HSE06 gives tetragonal VMo2O6 (space group No. 136) a net magnetization of 0.0 μ_B/atom.
r²SCAN predicts that the gamma-ZrNiH3 (041) surface (no spin) has a surface energy of 1.4 J/m².
r²SCAN predicts that tetragonal Ti2CrPd (space group No. 123) has a G of 63 GPa and an E of 165 GPa.
DD-RSH-CAM predicts that monoclinic Ba3Si2As4 (space group No. 15) has a computed Eg (DD-RSH-CAM) of 1.47 eV.
HSE06 gives tetragonal Ag2CdGeTe4 (space group No. 82) a computed electronic band gap of 0.8 eV.
r²SCAN gives hexagonal DyCuSi (space group No. 194) (remark: 4f moments left out) a net magnetization of 0.0 μ_B/atom.
r²SCAN gives the (001) surface of YCoNi (space group Imma) a surface energy of 1.6 J/m².
r²SCAN gives the orthorhombic Pd3Bi2As (110) surface (space group No. 36) a surface energy of 0.7 J/m².
r²SCAN predicts that Sr4Al6O12S (space group I-43m) has a G of 33 GPa and an E of 87 GPa.
G0W0 from r²SCAN (with r²SCAN's spin-orbit coupling added) gives tetragonal CdGa2SnN4 (space group No. 121) a computed lowest direct G₀W₀ quasiparticle gap including SOC of 1.34 eV and a smallest vertical gap minus band gap by single-shot GW including spin-orbit effects of 0.00 eV.
r²SCAN gives the H_i defect in orthorhombic Ti4Ni2P3 (space group No. 38) an interstitial hydrogen binding energy of -0.09 eV, a volume change on inserting one H atom of 2.1 Å³ and a difference in total cell magnetic moment (with minus without one interstitial H atom) of 0.00 Bohr magnetons.
r²SCAN+rVV10 gives tetragonal MgZnSnO4 (space group No. 91) a calculated density of 5.69 g/cc, an energy relative to the most stable decomposition products of -19 meV/atom and a cohesive energy of the solid of 4.82 eV/atom.
DD-r²SCANH with spin-orbit coupling gives triclinic Ag2CuAsO4 (space group No. 1) an offset of the lowest direct gap above the band gap computed with DD-r²SCANH of 0.61 eV.
r²SCANh predicts that Mg15SnSe8S8 (space group Fmm2) has a volume per atom of 25 Å³ per atom.
HSEsol gives rhombohedral NaSr3Be3(BO3)3F4 (space group No. 160) a computed electronic band gap of 6.7 eV.
the study of a defect (r²SCAN+rVV10, against HSE06's band edges) gives Sb on Se's site in SiSeS (space group P21/c) a ΔHf of the defect at EF = E_VBM + Eg/2 in its most favorable growth limit of 1.28 eV.